DFT results

With r2SCAN+rVV10, we obtain for the ligand transfer O* + BBr3 → O-BBr2* + Br*, which hands Br to a top Zr atom (originally bonded to 6 O) on ZrO2(-111) (monoclinic phase, bare surface) (1.33 nm² surface cell) (remark: the ligand ends on another atom) a Br-Zr separation in the product between the intended bonding partners of 5.46 Å and a new B–O bond length in the product of 1.31 Å.